Formula	Space group	Theory	Result	observed
V2O3F4	Cc, No. 9	r²SCAN+U	formation energy -2.57 eV per atom	-
La2CrO2Br4	P21/m	r²SCAN+U	formation energy -2.52 eV per atom	-
Rb2TlLuF6	P1, No. 1	HSE06	total magnetic moment per atom 0.00 μ_B/atom	-
NiO(OH)	Pmn21, No. 31	r2SCAN	maximum local moment m_max 0.96 μ_B; saturation magnetisation μ_0M_s 0.40 T; energy gain of the FM state over the most stable alternative spin configuration 45 meV per magnetic atom	-
V3O5	Cc, No. 9	r²SCAN+U	calculated density 4.69 g cm⁻³	V3O5 (P2/c): density = 4.73 g/cm³
half-Heusler ScPdSb	F-43m	r²SCAN with spin-orbit coupling	Δ_SO (r2SCAN+SOC) 0.214 eV; VBM spin splitting (r2SCAN) 0.000 meV; r²SCAN spin-splitting energy ΔE at the CBM 3 meV; Rashba parameter at the conduction band minimum (r2SCAN) 0.17 eV Å; proportion of conduction band edge spin polarization along one axis, r2SCAN meta-GGA 50 %	-
PO2Cl3	Pc, No. 7	r²SCAN+D4	average volume per atom 24.1 Å^3/atom	-
PdP2O6	I4122, No. 98	PBE	total magnetic moment per atom 0.00 μ_B/atom	-
Ti3Ta2S6	R-3m, No. 166	r²SCAN+D3	calculated density 6.63 g cm⁻³; signed distance to the hull of all other phases (positive above) 63 meV/atom; electronic density of states at the Fermi level N(E_F) 0.36 per eV per atom	-
LaAlSi2	P-3m1	r2SCAN	total magnetic moment per atom 0.00 μ_B/atom	-
W5Sb2S11Br2	P1	PBE	total magnetic moment per atom 0.00 μ_B/atom	-
LaY3P4	R-3m, No. 166	r²SCAN+rVV10	calculated density 4.52 g cm⁻³; signed distance to the hull of all other phases (positive above) 119 meV/atom; E_coh per atom 5.68 eV per atom; electronic density of states at the Fermi level N(E_F) 0.05 per eV per atom	-
LaAsSe	P21/m, No. 11	r²SCAN+rVV10	calculated density 6.30 g cm⁻³; E_coh per atom 5.14 eV per atom	-
Ti4FeGe3	I4/mcm, No. 140	PBEsol	calculated density 6.61 g cm⁻³; electronic density of states at the Fermi level N(E_F) 0.80 per eV per atom	-
CrMoCl6	P-31m	r²SCAN+U	maximum local moment m_max 2.70 μ_B; saturation magnetisation μ_0M_s 0.00 T; energy gain of the FM state over the most stable alternative spin configuration -72 meV per magnetic atom	-
Na2ZnSn2S6	Fdd2, No. 43	r²SCAN+rVV10	calculated density 3.25 g cm⁻³; signed distance to the hull of all other phases (positive above) 45 meV/atom; E_coh per atom 3.52 eV per atom	density = 3.231 g/cm³ (orthorhombic, calculated from X-ray cell)